DFT results

- dissociative electron ionisation of an isolated PCl₅ molecule into PCl₄⁺, atomic chlorine and 2 outgoing electrons: r2SCAN-D4//ωB97X-D3(BJ) (remark: not checked against measurements) thermodynamic threshold energy at 0 K 9.28 eV
- SiO₂ on the polar planes of GaN, Ga atom (bonded to 1 H at 1.78 Å and 4 N at 1.98 to 2.02 Å; bonded to the added H; 4.0 Å into the GaN from the interface at the N face (000-1) of GaN) at interstitial H (charge -1; 4.6 Å into the GaN from the interface at the N face (000-1) of GaN) in a stack: PBEsol ΔSCF on HSE06 geometries (remark: atoms' shifts narrowly missed their lab check; one small model of the interface) ΔEB(Ga 2p) with respect to the mean EB inside the GaN without the defect -0.60 eV, ΔE_init(Ga 2p) relative to the mean binding energy inside defect-free GaN -0.59 eV, final-state shift ΔE_fin(Ga 2p) relative to the defect-free GaN interior mean -0.01 eV
- clean (001) surface of C54-TiSi₂, MoCl5 adsorbed on a full inhibitor layer of acetic acid (bound by AcOH → C2H3O2* + H*; 3.2 per nm²), 1.57 nm² supercell, gas pressure 10 Pa: transition-state theory on optB88-vdW//r2SCAN+rVV10 (remark: not checked against measurements; the slab has a lower form; with estimated vibrations) log10 of the equilibrium site occupancy (fraction of sites) by the intact molecule at 400 °C, neglecting reactions -3.8
- a-In–Ga–Zn–O with cation ratio In:Ga:Zn = 5:1:3, Ga atom (bonded to 4 O; 3.72 Å from the defect) at an O vacancy holding one H (charge -1; as H on metal; the missing O was bonded to 2 In, 1 Ga and 1 Zn; nearest metals Ga at 2.0 Å, In at 2.2 Å, In at 2.2 Å, Zn at 2.3 Å and In at 3.4 Å): DFT (r2SCAN) (remark: such values missed their lab check; a learned potential made the glass; it may ionize in a larger cell; metals trap two of the electrons, and in HSE06 such forms are almost never as stable as charge +1) ⁷¹Ga quadrupolar coupling constant C_Q 12.9 MHz, asymmetry ηQ of the quadrupole coupling tensor 0.20
- wurtzite Al₀.₇₅Sc₀.₂₅N alloyed with Y at 16.7% of the cation sites, (0001) film, biaxial strain ε = 0%, one Al₂₈Sc₁₂Y₈N₄₈ quasirandom cell, no domain walls: r2SCAN+rVV10 (remark: not checked against measurements) stiffness tensor element c11 263 GPa, stiffness tensor element c12 145 GPa, stiffness tensor element c13 129 GPa, stiffness tensor element c33 194 GPa, stiffness tensor element c44 90 GPa
- Co at the (21-31) twin boundary in hcp Ru, solute coverage of one atom per 0.93 nm²: DFT (r2SCAN) (remark: only its sign was checked against measurements; the host has moments that may be an artifact) Rice-Wang ΔW_sep per solute, no solute migration to a better surface site after cleavage (< 0 embrittling) -0.08 eV, ΔW_sep (solute at its as-cleaved surface site) -0.01 J m-2
- interstitial H in amorphous In-Ga-Zn oxide (In:Ga:Zn = 1:2:1), charge -1, as a hydroxyl whose O is bonded to Zn at 1.95 Å, Zn at 1.95 Å, In at 2.64 Å, with the next O 1.91 Å from H: DFT (r2SCAN) (remark: a learned potential made the glass; this method's wavenumbers just missed their lab check) ν_O-H (harmonic) 3462 cm-1, r(O–H) 0.979 Å, net atomic charge of H from Bader analysis 0.60 e
- zinc-blende AsGa, (V(As) + V(Ga)) complex, charge +1, spin 1/2, about Cs symmetry, nucleus: Ga with 4 As at 2.45 to 2.47 Å, 2.45 Å from the atom with the most spin: hybrid DFT (HSE06) (remark: sensitive to the k-mesh) N↑ − N↓ in the atom's Voronoi cell 0.009 electrons, local s-channel spin population (PAW-sphere projection) -0.003 electrons, Nd↑ − Nd↓ in the atom's PAW sphere 0.008 electrons